Simulation summary

GGA-PBEsol run on Fe₂Co₃Ni₃ intermetallic (Pmmm) finished: DOS near EF (about ±0.2 eV) = 0.841 states/eV per atom, electron spin polarization in an energy window around EF = -57.80 %, max. atomic spin moment ms = 2.635 μ_B
GLLB-SC run on AlNbO₄ (aluminium niobate) (Imm2), biaxially strained by +2% in the (001) plane finished: theoretical energy band gap = 6.32 eV
GGA-PBE run on TiO₂ (titania) (Pnma) finished: theoretical energy band gap = 2.97 eV [observed: TiO2 (phase not stated): band gap 3.2 eV]
DFT-LDA run on GeGa₂Te₄ (R3̄m), biaxially strained by +0.8% in the (0001) plane (remark: doubtful) finished: energy difference ΔE with respect to the unstrained lattice = 1.071 meV/atom